Simulation summary

La$_2$Pd$_2$GeSb (space group P$\bar{6}$m2, #187); DFT-r2SCAN; number of 4s electrons per germanium atom in filled states 1.4; mean energy of the filled germanium 4s states measured from the Fermi level -8.17 eV; number of 4p electrons per germanium atom in filled states 3.1; mean energy of the filled germanium 4p states measured from the Fermi level -1.80 eV; number of 5s electrons per antimony atom in filled states 1.5; mean energy of the filled antimony 5s states measured from the Fermi level -9.57 eV